With PBEsol on HSE06 geometries, we obtain for a pair made of a Hf-on-Al substitution and an Al vacancy in AlN (spin-1/2 center with charge -1 and roughly C1 symmetry) a net unpaired spin on all aluminum atoms combined of 0.03 electrons, a net unpaired spin on all hafnium atoms combined of 0.00 electrons and a net unpaired spin on all nitrogen atoms combined of 0.97 electrons. With HSE06 hybrid DFT, we obtain for a pair made of a C-on-Al substitution and a Zn-on-Al substitution in α-Al2O3 (space group #167) (net charge +2, spin quantum number 1, approx. C1 local symmetry) a net unpaired spin on all aluminum atoms combined of -0.03 electrons, a net unpaired spin on all carbon atoms combined of 0.00 electrons, a net unpaired spin on all oxygen atoms combined of 2.01 electrons and a net unpaired spin on all zinc atoms combined of 0.02 electrons.